DFT results

## Sc5Se4 (I4/m)
TM results
average DOS within approximately ±0.4 eV of the Fermi level: 0.822 states/eV per atom

## TiCoPtGa (I-4m2), (100)-oriented surface, thickness t = 5.8 Å
SCAN+rVV10 results
average DOS within approximately ±0.2 eV of the Fermi level: 0.899 states/eV per atom

## Sr2CaAl9 (R-3m), neutral Al vacancy (site 3 of 3), 48-atom supercell
BLYP results
average DOS within approximately ±0.4 eV of the Fermi level: 0.417 states/eV per atom

## ScTlTe2 (R-3m), Br-for-Te substitution, on 1 of 14 sublattice sites
GGA-PBEsol results
substitution energy: -0.36 eV

## IrSbTe (P213), (001)-oriented surface, thickness t = 12.8 Å
HSE results
calculated smallest direct gap: 0.827 eV

## IrCu3 (P63/mmc), (10-10) surface, 4.5 Å film
r²SCAN results
average DOS within approximately ±0.2 eV of the Fermi level: 0.810 states/eV per atom

## HgZnSe2 (Cm), (010)-oriented surface, thickness t = 4.1 Å
SG4 results
electron affinity: 3.76 eV

## Ca2Pt2In3Sn (Cm)
GGA-PBEsol results
average DOS within approximately ±0.4 eV of the Fermi level: 0.370 states/eV per atom
modulus of rigidity (Hill average): 37.47 GPa
Young's modulus (Voigt–Reuss–Hill average): 97.00 GPa
ν_VRH: 0.294